DFT-HSE06 predicts that LaYO4 (P1, #1) ((010) in-plane biaxial strain of +3%) has a calculated band gap of 4.33 eV.
DFT-HSE06 gives Cs2YbCl4 (I4/mmm) (at 4.5 GPa) (remark: doubtful) a calculated band gap of 3.07 eV.
HISS predicts that Cs2TaNbO6 (Imm2, #44) has a calculated band gap of 6.16 eV.
HISS predicts that NbWMo4 (Cmmm, #65) has a calculated band gap of 0.00 eV.